Simulation summary

With HISS, we obtain for a non-bridging O with a dangling bond, bonded to one Si, near the SiO₂/Si(001) interface of model 4 (a-SiO₂ side of interface 1, d = 7.4 Å) (remark: one site in one model; the same calculation in HSE06 missed its lab check) a thermodynamic charge-state transition energy (0/-1) from the top of the silicon valence band of 0.31 eV.